DFT results

crystal & space group & theory & result \\
\hline
MgIrPt2 & Cmmm & r2SCAN & ε″ (interband, 3 eV) 9.4; ε″ (interband, 5 eV) 6.1 \\
K$_{2}$Cu$_{2}$MgSe$_{4}$ & C2/m & r2SCAN & wavelength at the reflectance minimum 680 nm; R at the reflectance dip 4 % \\